{"compound": "IrPd20AgGe8Te6", "space_group": "Cm", "system": "(001) surface, slab: large", "method": "the study of adsorption in BEEF-vdW (on RPBE's structures)", "Bayesian error estimate σ for the adsorption energy of sulfur (BEEF-vdW) [eV]": 0.14}